First-principles data

a-InGaZnO$_4$ obtained at a quenching rate of 3 K ps⁻¹, O atom (bonded to 2 In, 1 Ga and 1 Zn; 3.59 Å from the defect) at an O vacancy (charge 0; the missing O was bonded to 3 In; nearest metals In at 1.9 Å, In at 2.0 Å, In at 2.1 Å, Zn at 2.9 Å and Ga at 3.4 Å) by HSE06 on r²SCAN geometries (remark: such values missed their lab check; a learned potential made the glass) => oxygen-17 quadrupolar coupling C_Q -2.40 MHz